DFT results

Calculations on GdSn2TaV8O28 [P21/c, monoclinic] with r2SCAN yield a density of 3.44 g/cm^3, an energy relative to competing phases of 12 meV/atom and a cohesive energy of 5.94 eV per atom.